Q: What does ωB97X-D3(BJ) give for gaseous NbF3⁻ (doublet, anion of: niobium trifluoride) (remark: a ground state's spin is unsure)?
A: The shortest center-to-ligand Nb-F distance is 1.905 Å, the maximum Nb–F distance (central atom to ligand) is 1.925 Å, the smallest angle between two Nb–F bonds at the same Nb atom is 103 ° and the maximum F-Nb-F angle is 133 °.